1. Pca2_1 ZrO₂ (100) slab in vacuum (6 cation layers), polar c direction, nothing adsorbed, each 51 Å² 1×2 cell with 1 O vacancy and 2 Nd in place of Zr, Nd in the second cation plane from the top: one-shot HSE06 on r²SCAN+rVV10 orbitals and geometries (remark: not checked against measurements) neodymium dissolution energy (hexagonal Nd₂O₃ in, monoclinic ZrO₂ out) 0.577 eV per Nd